According to r2SCAN+rVV10, tetragonal P42/nmc ZrO2 with Ca and Nb substituting 6.25% and 12.5% of the cations, respectively (fully relaxed, single Zr26Nb4Ca2O64 SQS) has an effective coordination number of oxygen of 3.1 and a d_mean(O), bond length of 2.121 Å.
At the r2SCAN+rVV10 level, t-phase Hf0.75Zr0.25O2 (space group P42/nmc) with 3.12 cation% Si (fully relaxed, single Hf23Zr8SiO64 SQS) (remark: the tetragonal cell is distorted, and is tetragonal only on average; the atoms moved further after the cell was relaxed, which leaves some stress) shows an effective coordination number of oxygen of 3.2 and a d_mean(O), bond length of 2.100 Å.
According to r2SCAN+rVV10, rock salt AlN with C on 2.08% of the anion sites and O on 2.08% of the anion sites (Al48CN46O cell at its equilibrium lattice parameters) has an effective coordination number of oxygen of 5.9 and a d_mean(O), bond length of 2.078 Å.
At the r2SCAN+rVV10 level, orthorhombic antipolar Hf0.5Zr0.5O2 (space group No. 61, Pbca) containing tin on 6.25% of its cation sites (coherent with the (111) plane of the polar phase at +2% biaxial strain, in its own most stable orientation, one SQS supercell (Hf15Zr15Sn2O64)) shows an effective coordination number of oxygen of 3.4 and a d_mean(O), bond length of 2.155 Å.
According to r2SCAN+rVV10, antipolar orthorhombic Pbca ZrO2 with cation fractions of 6.25% magnesium and 12.5% niobium (fully relaxed, single Zr26Nb4Mg2O64 SQS) has an effective coordination number of oxygen of 3.4 and a d_mean(O), bond length of 2.127 Å.
At the r2SCAN+rVV10 level, polar orthorhombic (Pca21) ZrO2 with Si on 3.12% of the cation sites and Ce on 3.12% of the cation sites (stress-free, one quasi-random Zr30SiCeO64 cell) shows an effective coordination number of oxygen of 3.2 and a d_mean(O), bond length of 2.123 Å.
According to r2SCAN+rVV10, tetragonal P42/nmc ZrO2 with La and V substituting 9.38% and 9.38% of the cations, respectively (fully relaxed, single Zr26La3V3O64 SQS) (remark: the tetragonal cell is distorted, and is tetragonal only on average) has an effective coordination number of oxygen of 2.8 and a d_mean(O), bond length of 2.077 Å.
At the r2SCAN+rVV10 level, Ca/W co-substituted ZrO2 (monoclinic, P21/c) with cation fractions of 3.12% and 3.12%, respectively (fully relaxed, single Zr30CaWO64 SQS) shows an effective coordination number of oxygen of 3.4 and a d_mean(O), bond length of 2.135 Å.
According to r2SCAN+rVV10, Sc/Mo co-substituted HfO2 (monoclinic, P21/c) with cation fractions of 6.25% and 3.12%, respectively (fully relaxed, single Hf29Sc2MoO64 SQS) has an effective coordination number of oxygen of 3.4 and a d_mean(O), bond length of 2.118 Å.
At the r2SCAN+rVV10 level, antipolar orthorhombic (Pbca) HfO2 with Sc on 9.38% of the cation sites and V on 9.38% of the cation sites (stress-free, one quasi-random Hf26Sc3V3O64 cell) shows an effective coordination number of oxygen of 3.3 and a d_mean(O), bond length of 2.094 Å.
According to r2SCAN+rVV10, Mg-doped antipolar orthorhombic Pbca Hf0.75Zr0.25O2 with 6.25% Mg on the cation sites and 3.12% charge-compensating O vacancies on the O sites (fully relaxed, single Hf23Zr7Mg2O62 SQS) has an effective coordination number of oxygen of 3.4 and a d_mean(O), bond length of 2.129 Å.
According to r2SCAN+rVV10, antipolar orthorhombic (Pbca) ZrO2 with Mg on 6.25% of the cation sites and Ta on 12.5% of the cation sites (stress-free, one quasi-random Zr26Ta4Mg2O64 cell) has an effective coordination number of oxygen of 3.4 and a d_mean(O), bond length of 2.128 Å.